{"formula": "BaLa2S4", "sg": "Pnma", "xc": "r2SCAN+rVV10", "atomic volume [Å^3/atom]": 28}
{"formula": "B2CMn2Y2", "sg": "C2/m", "xc": "r²SCAN", "atomic volume [Å^3/atom]": 14}